Na2[B(OH)4]Cl (P4/nmm): theory against experiment

Density
- lab: 2.07 g/cm³ (teepleite)
- lab: 2.08 g/cm³ (teepleite, from X-ray cell)
- lab: 2.076 g/cm³ (teepleite, measured specific gravity)
- calculated, r2SCAN: 2.13 g/cm³
- calculated, PBEsol: 2.136 g/cm³
- calculated, HSE06: 2.085 g/cm³
- calculated, r2SCAN+rVV10: 2.17 g/cm³